| compound | space group | system | theory | remark | result |
|---|---|---|---|---|---|
| thermal ALD of Mo on Mo(321) from Mo(CO)6, then O2 | - | doses: 10 Pa for 2 s then 100 Pa for 10 s, with 5 s purges | a mean-field microkinetic model on optB88-vdW//rev-vdW-DF2 (worse than guessing on published processes) | this model missed its lab check; every site acts as a step edge in the model; the model has no sink for the precursor's carbon, so any that stays limits growth; saturation is unsure, as dense layers rebuild the surface; unlimited, CVD-like growth from an endless supply of gas, with solid C favoured | net Mo loading per cycle at T = 300 °C 54000 atoms/nm²; net Mo loading per cycle at T = 400 °C 9200 atoms/nm² |
| Ru(acac)2(CO)2/N2O thermal ALD process for Ru on Ru(0001) | - | doses: 10 Pa for 2 s then 100 Pa for 10 s, with 5 s purges, acac: acetylacetonate | a mean-field microkinetic model on RPBE//rev-vdW-DF2 (worse than guessing on published processes) | this model missed its lab check; the model has no sink for the precursor's carbon, so any that stays limits growth; no growth of Ru; that may be false, as this functional puts deposition too far uphill | net Ru loading per cycle at T = 100 °C 0.00 atoms/nm²; net Ru loading per cycle at T = 200 °C 0.00 atoms/nm²; net Ru loading per cycle at T = 300 °C 0.00 atoms/nm²; net Ru loading per cycle at T = 400 °C -0.013 atoms/nm² |
| gas-phase formation of WHCl5 and SiH3SiH2Cl from WCl6 and Si2H6 via ligand exchange | - | - | transition-state theory with Eckart tunneling on ωB97M-V//ωB97X-D3(BJ) | not checked against measurements; part of the path wasn't followed, so the barrier may be higher | log10 per-collision reaction probability (HPL, 100 °C) -15.3; log10 per-collision reaction probability (HPL, 200 °C) -13.0; log10 per-collision reaction probability (HPL, 300 °C) -11.5; log10 per-collision reaction probability (HPL, 400 °C) -10.4 |
| pair of neutral K and Pd atoms in vacuum | - | head-on approach along the lowest potential curve found, at the stated c.m. energy | scalar-relativistic PBE0 | not checked against measurements | distance of closest approach at 1000 eV 0.580 Å; distance of closest approach at 3000 eV 0.3952 Å |
| amorphous InGaZnO_x (In/Ga/Zn molar ratio 1/1/4) | - | O atom (bonded to 1 In, 1 Ga and 2 Zn at 1.85 to 2.11 Å), defect-free, melt-quenched sample 1 | r²SCAN | such values missed their lab check; a learned potential made the glass | ¹⁷O quadrupolar coupling constant C_Q 2.23 MHz; asymmetry η_Q of the quadrupole coupling tensor 0.27 |
| monoclinic (P21/c) Hf0.5Zr0.5O2 where Gd and Ga occupy 3.12% and 3.12% of the cation sites and compensating vacancies occupy 1.56% of the O sites | - | σ = 0, single SQS configuration, Hf15Zr15GdGaO63 | HSE | not checked against measurements | shortest lattice parameter of the pseudocubic cell 5.150 Å; middle pseudocubic lattice parameter 5.185 Å; largest pseudocubic lattice parameter 5.325 Å |
| O vacancy near the amorphous ZrO2/amorphous SiO2 interface | - | 5.6 Å into the amorphous ZrO2 from interface 1, site bonded to 3 Zr, E_F at the VBM of amorphous ZrO2, vs. O2 molecules | r²SCAN | one site in one model; not checked against measurements | formation energy (q = +1) 2.54 eV; formation energy (q = 0) 6.27 eV |
| reaction SiBr2Cl* → SiBrCl* + Br* on Si-terminated ZrSi2(021) (axes c < a < b) | - | - | r2SCAN+rVV10//rev-vdW-DF2 | not checked against measurements | ΔE of reaction with adsorbates at infinite separation -0.87 eV |
| gaseous SrI2⁻ | - | doublet, anion of: strontium diiodide | ωB97X-D3(BJ) | - | net Hirshfeld charge on the Sr atom 0.03 e; Hirshfeld partial charge on each iodine atom -0.52 e; Sr Hirshfeld spin population 0.94; Hirshfeld spin population ρ_spin of each I 0.03 |
| β-Si3N4 | - | boron–phosphorus defect pair (B_Si–P_Si), global-minimum configuration found for each charge state | r²SCAN | its two charges lie on unlike sites or axes; one charge would lose its carrier to a band; not checked against measurements | (1+/0) donor level above the valence band -0.14 eV; pressure coefficient of the (+1/0) transition level relative to the valence band maximum -1 meV/GPa; d[E_C − ε(+1/0)]/dP 16 meV/GPa |
| α-Al2O3 | - | silicon–hydrogen defect pair (Si_Al–H_i), charge -1, spin 1/2, about C3 symmetry, nucleus: Al with 6 O at 1.78 to 1.99 Å, 3.94 Å from the atom with the most spin, mean of 3 alike | DD-PBE0 on HSE06 geometries | - | aluminum-27 nuclear quadrupole coupling eQV_zz/h -6.01 MHz; spin density integrated over the atom's Voronoi cell 0.002 electrons |
| LuSi | Cmcm, No. 63 | interstitial silicon (Si_i) | RPBE | not checked against measurements | defect formation energy (effective), E_f^eff, for the on-stoichiometry crystal at 300 °C 3.17 eV |